First-principles data

- rutile GeO2, clean (110) surface, ordered monolayer of the phosphonic acid C12H27O3P (R-PO(OH)2 → RPO3H* + H*, R = dodecyl, H* on a surface anion), surface density 2.8 molecules per nm², 1 in each cell: BEEF-vdW on rev-vdW-DF2 geometries (remark: not checked against measurements; sensitive to the slab's thickness) energy change per molecule on reaction of the gas with the uncoated surface (negative if energy is released) -3.03 eV
- Ge at the Σ7 (0001) twist grain boundary in hcp Ru, substituting on the most compressed Ru site, one solute atom per 1.33 nm²: DFT (r2SCAN) (remark: this method missed its lab check) energy change on moving the solute from a substitutional site in bulk Ru to the segregation site -0.17 eV
- gaseous Rh(Me-amd)(C2H5)I(CO), Me-amd: N,N'-dimethylacetamidinate: ωB97X-D3(BJ) dipole moment 6.59 D
- wurtzite GaN, Be_Ga–V_Ga, net spin moment: 2 μB for charge 0, 3 μB for charge -1: hybrid DFT (HSE06) (remark: the same atoms are lower as another defect; may be a broken-symmetry spin state; the spin is unsure; the carrier changes its orbital on the way; such barriers missed their lab check, and real ones can be far lower) Marcus-theory energy barrier to hole capture, initial charge -1 0.15 eV
- amorphous In-Zn oxide (In:Zn = 5:1), H atom (of a hydroxyl; nearest O at 0.978 and 2.13 Å; its O has In at 2.05 Å (which has 4 O), In at 2.18 Å (6 O)) at interstitial H (charge -1; as a hydroxyl; nearest metals In at 2.7 Å, In at 2.7 Å, In at 2.9 Å, In at 3.3 Å and In at 3.3 Å): HSE06 on r²SCAN geometries (remark: such values missed their lab check, which had only other elements; a learned potential made the glass; metals trap two of the electrons, and in HSE06 such forms are almost never as stable as charge +1; includes a lasting rearrangement of the glass) ²H quadrupole coupling constant C_Q 0.261 MHz, electric field gradient asymmetry parameter 0.07
- zircon-type HfSiO4, Y_Hf–Y_Hf, charge 0, spin 1, about C2h symmetry, nucleus: O with 1 Si at 1.60 Å and 2 Hf at 2.13 to 2.29 Å, 2.67 Å from the atom with the most spin, mean of 4 alike: hybrid DFT (HSE06) ¹⁷O HFC principal value Aii (lowest in magnitude) 2.82 MHz, ¹⁷O principal hyperfine coupling constant (middle by magnitude) 2.92 MHz, largest-magnitude principal value of the ¹⁷O hyperfine tensor -9.70 MHz, core-polarization contribution to the ¹⁷O isotropic hyperfine coupling constant 3.40 MHz
- CH3OH* dissociation to CH3O* and H* on the Rh(111) surface with 1.9 preadsorbed EtCp ligands per nm², A = 1.57 nm²: rev-vdW-DF2 (remark: not checked against measurements) reaction energy with each species adsorbed separately -0.05 eV
- interstitial hydrogen in amorphous indium hafnium zinc oxide (In:Hf:Zn = 3:1:2), mean value over the sites: HSE06 (relaxed in HSE06) + transition-state theory with r²SCAN prefactors (remark: a learned potential made the glass; not checked against measurements) log₁₀ Γ (Γ in s⁻¹), minimum-barrier O-to-O proton hop, charge +1, T = 100 °C 5.2, log₁₀ Γ (Γ in s⁻¹), minimum-barrier O-to-O proton hop, charge +1, T = 250 °C 7.4
- ordered Hf0.5Zr0.5O2 in Pc, #7, La_Hf–W_Hf, polar orthorhombic phase, Hf and Zr in alternate (001) planes, charge -1, spin 1, about C1 symmetry, nucleus: Zr with 7 O at 2.03 to 2.26 Å, 3.45 Å from the atom with the most spin: hybrid DFT (HSE06) (remark: not checked against measurements) ⁹¹Zr quadrupole coupling constant CQ 20.9 MHz, asymmetry parameter η 0.66
- Zr2Al2O7 glass, one Ne atom, at one cell's bottleneck, in a ring of 4 Al, 1 Zr and 5 O atoms, centred 1.46 Å from the nearest atom of the undisturbed glass, closest contact Ne to O 2.18 Å, at the transition state: r²SCAN+rVV10 (remark: a learned potential made the glass; bonds of the glass change) highest harmonic frequency of the guest (host atoms fixed) 420 cm^-1, 2nd highest harmonic vibrational wavenumber of the guest in the rigid glass 290 cm^-1
- [Ce(C6H5O3)(H2O)6]²⁺ in aqueous solution, dodecahedral, doublet, ligand bound by 1 carbonyl O and 1 phenolic O; ligand, in any protonation state: maltolate: ωB97M-V/SMD//B3LYP-D4 with no outer waters WBI(Ce–O), ligand phenolic group 0.58, Ce–O (ligand carbonyl) Wiberg bond order 0.40, Ce–Ow Wiberg bond index (min) 0.26, largest Wiberg index between cerium and any aqua ligand 0.30
- gaseous S(OH)(OEt), name: ethoxo(hydroxo)sulfur: G0W0@ωB97X-D3(BJ)//ωB97X-D3(BJ) EB of occupied level 7 (numbered from the HOMO, degenerate levels grouped) 14.7 eV, EB of occupied level 8 (numbered from the HOMO, degenerate levels grouped) 15.1 eV, EB of occupied level 9 (numbered from the HOMO, degenerate levels grouped) 16.0 eV, EB of occupied level 10 (numbered from the HOMO, degenerate levels grouped) 16.7 eV, EB of occupied level 11 (numbered from the HOMO, degenerate levels grouped) 18.1 eV
- Ga vacancy with added H near the interface of amorphous HfO2 on amorphous InGaZnO4, 1.0 Å from interface 1 on the amorphous InGaZnO4 side: TASK (remark: one site in one model; a metastable level in HSE06; the glass itself may hold the carrier; includes a wider rearrangement of the stack; an unsure charge correction; the same calculation in HSE06 missed its lab check) (+3/+2) charge transition level above the a-InGaZnO4 VBM 0.85 eV
- SiFI3* dissociation to SiFI2* and I* on NiSi(010) with mixed Ni/Si termination (indexed with b < a < c): RPBE//rev-vdW-DF2 (remark: it probably has a faster way to split; no saddle, as the path falls straight to the products; a reactant or product has no intact minimum) barrier along the proposed path, relative to the gas-phase reactant 0.29 eV
- gas-phase dissociation LaCl2(NEt2)⁻ → LaCl(NEt2) + Cl⁻: ωB97M-V//ωB97X-D3(BJ) (remark: not checked against measurements) ΔE_diss(0 K) 2.71 eV
- added Mo atom in borophosphosilicate glass, 3 B + 2 P per 14 Si, mean over the most stable site of each cell: HSE06 on r²SCAN geometries (remark: not checked against measurements; the glass is a bond-switching model) transition level ε(+2/+3) measured from the VBM 0.93 eV, transition level ε(+1/+2) measured from the VBM 3.41 eV, transition level ε(0/+1) measured from the VBM 3.64 eV